amorphous In-Ga oxide (In:Ga = 2:1), In atom (bonded to 5 O at 2.12 to 2.21 Å), defect-free, quenched sample 6; LAK on r2SCAN geometries (remark: such values missed their lab check, which had only other elements; a learned potential made the glass); ¹¹⁵In C_Q 366 MHz
monoclinic HfO2 (space group P21/c), C on O's site next to a vacancy of O, on the O site with 4 Hf neighbours at a mean 2.20 Å and the O site with 3 Hf neighbours at a mean 2.08 Å, net spin 1 μB at charge +3 and 0 μB at charge +2, in a metastable form at charge +3; DD-r2SCAN (remark: it has rearranged away from the named sites; one charge is never the lowest (negative U); such values missed their lab check); energy released on relaxing charge state +3 from the equilibrium geometry of charge state +2 to its own 1.05 eV; Huang–Rhys factor in charge state +3, starting from the geometry of charge state +2 35; effective vibrational energy ħΩ of the charge +3 state along the +3/+2 configuration coordinate 24 meV; energy released on relaxing charge state +2 from the equilibrium geometry of charge state +3 to its own 1.06 eV; Huang–Rhys factor in charge state +2, starting from the geometry of charge state +3 35; effective vibrational energy ħΩ of the charge +2 state along the +3/+2 configuration coordinate 24 meV